compound	symmetry	experiment	theory	elastic Debye temperature θ_D [K]
Ge₇Si₅	Cm, no. 8	-	Tersoff (force field)	435.5
BeZnTe₂	P3m1, no. 156	-	DFT-PBEsol	263.9
Ga₄Al₃N₇	R3m, no. 160	-	PET-MAD-S 1.6 (machine-learned potential)	729.9
face-centered cubic titanium	-	Ti (hcp, P63/mmc): Debye temperature = 430 K	spline MEAM (force field)	383.1